Simulation summary

Q: What does r2SCAN+rVV10 give for 4-atom Sn nanocluster on adsorbate-free beta-Mo₂N(001) (lowest form found, unreacted with the surface) (remark: this method missed its lab check; the slab's magnetism may be an artefact)?
A: The −E_form per atom of the adsorbed cluster, relative to isolated adatoms (positive = stable) is -0.14 eV, the energy cost of splitting off one atom as an isolated adatom is -0.07 eV, the per-atom atomization energy of the supported cluster, to free atoms and the bare surface is 4.36 eV and the dissociation energy into adsorbed 2-atom and 2-atom clusters is 0.69 eV.